Calculated properties

Compound & Space group & Method & Calculated Eg^dir (with SOC) [eV] \\
\hline
Rb4HgP2S8 & P-1, no. 2 & r2SCAN+rVV10 & 2.45 \\
BaAg2GeTe3Se & P1, no. 1 & r2SCAN+rVV10 & 0.13 \\
Sr2TiSnO6 & Fm-3m, no. 225 & DFT (r2SCAN) & 3.57 \\
Pb3CdF8 & Pm-3m & DFT (r2SCAN) & 4.43 \\